DFT results

Si2CN4 [Aea2, orthorhombic], Rh incorporated on the Si sublattice / HSE06 hybrid DFT (remark: less sure for a partly filled d or f shell; the host's gap may be too narrow) / E(1+/0) - E_VBM: 0.85 eV / E_CBM - E(1+/0): 4.93 eV / E(0/1−) - E_VBM: 2.03 eV / E_CBM - E(0/1−): 3.75 eV / E(1−/2−) - E_VBM: 3.69 eV / E_CBM - E(1−/2−): 2.09 eV
ZB GaAs, Ga on the As site complexed with N incorporated on the As sublattice, in its lowest form at each charge / r2SCAN meta-GGA (remark: the spin is unsure) / E(0/1−) - E_VBM: 0.30 eV / pressure coefficient of ε(0/-1) − E_V: -3 meV/GPa / pressure coefficient of the energy separation from the (0/-1) level up to the CBM: 113 meV/GPa
HfZrO4 [P-1], Pt on Hf's site, an ordered alloy / HSE06 hybrid DFT (remark: spin-orbit coupling matters here, and is left out; less sure for a partly filled d or f shell; the host's gap may be too narrow) / E(1+/0) - E_VBM: 0.83 eV / E_CBM - E(1+/0): 4.61 eV / E(0/2−) - E_VBM: 2.95 eV / E_CBM - E(0/2−): 2.50 eV / E(2−/4−) - E_VBM: 4.69 eV / E_CBM - E(2−/4−): 0.76 eV
β-Si3N4 [P6_3/m, hexagonal], P incorporated on the Si sublattice complexed with Ti incorporated on the Si sublattice, in its lowest form at each charge / HSE06 hybrid DFT (remark: not checked against measurements) / E(1+/0) - E_VBM: 2.84 eV / pressure coefficient of ε(+1/0) − E_V: 15 meV/GPa / pressure coefficient of the energy separation from the (+1/0) level up to the CBM: -1 meV/GPa
cubic BAs [F-43m], vacancy of As, net spin 0 μB at charge +1 and 1 μB at charge 0 / HSE06 hybrid DFT (remark: the same atoms are lower as another defect) / E(1+/0) - E_VBM: 0.86 eV / E_CBM - E(1+/0): 0.96 eV
Ta on Hf's site in free-standing monolayer 1T-HfS2 / r2SCAN+rVV10 + SOC (remark: depends on the cell's size; such values missed their lab check) / E(0/1−) - E_VBM: 1.58 eV / E_CBM - E(0/1−): -0.01 eV / vacuum-referenced (0/-1) charge transition level: -5.06 eV
alpha-Ge, lattice vacancy complexed with O in an interstitial position, net spin 1 μB at charge -1 and 0 μB at charge -2 / r2SCAN meta-GGA (remark: this method missed its lab check) / E(1−/2−) - E_VBM: 0.42 eV / E_CBM - E(1−/2−): 0.02 eV
isolated antimony adatom on an unsupported 2H-MoS2 monolayer / dielectric-dependent range-separated hybrid r2SCAN (remark: a charge is only barely stable; such values missed their lab check) / E(0/1−) - E_VBM: 2.61 eV / E_CBM - E(0/1−): 0.14 eV / vacuum-referenced (0/-1) charge transition level: -4.05 eV
cubic BP, K incorporated on the B sublattice / DD-RSH-CAM (remark: not converged with the cell's size) / E(1+/0) - E_VBM: 0.82 eV / E_CBM - E(1+/0): 1.13 eV / E(0/1−) - E_VBM: 1.14 eV / E_CBM - E(0/1−): 0.81 eV / E(1−/2−) - E_VBM: 1.65 eV / E_CBM - E(1−/2−): 0.30 eV
α-quartz GeO2 [P3_121, trigonal], H in an interstitial position, net spin 1 μB at charge 0 and 0 μB at charge -1 / HSE06 hybrid DFT (remark: one charge is never the lowest (negative U)) / E(0/1−) - E_VBM: 4.44 eV / E_CBM - E(0/1−): 1.15 eV
Ge4Se3S [P-1], Rh on Ge's site, an ordered alloy, on the 2i site with 1 S + 2 Se neighbours at a mean 2.53 Å / DD-RSH-CAM (remark: less sure for a partly filled d or f shell; a charge may not be stable) / E(2−/3−) - E_VBM: 1.33 eV / E_CBM - E(2−/3−): 0.08 eV
wurtzite AlN [P63mc], Ca on Al's site next to a vacancy of N, net spin 1 μB at charge -1 and 0 μB at charge -2 / HSE06 hybrid DFT / E(1−/2−) - E_VBM: 5.21 eV / E_CBM - E(1−/2−): 0.39 eV